Simulation summary

BiMnCs (P4/nmm) by r2SCAN meta-GGA => calculated band gap 0.88 eV